[r2SCAN] Rb2Cu4Cm4S9 (C2/m): formation energy = -1.56 eV per atom